First-principles data

With r2SCAN+rVV10, we obtain for Tl2MnTe2 (Ibam) an electron density-of-states effective mass of 1.2 m₀, an effective DOS N<sub>c</sub> (T = 300 K) of 3.3e+19 cm^-3, an energy difference from the first conduction band to the next with the same spin of 0.03 eV, a hole effective mass of 0.85 m₀, a m<sub>h</sub>* (DOS) of 1.5 m₀ and an effective density of states for holes at room temperature of 4.7e+19 cm^-3.
With r2SCAN+rVV10, we obtain for tetragonal CsCe2AgS5 (I4/mcm, tetragonal) an electron density-of-states effective mass of 11 m₀, an effective DOS N<sub>c</sub> (T = 300 K) of 8.9e+20 cm^-3, an energy separation to the next conduction band of 0.00 eV, a hole effective mass of 0.92 m₀, a m<sub>h</sub>* (DOS) of 1.8 m₀ and an effective density of states for holes at room temperature of 6.1e+19 cm^-3.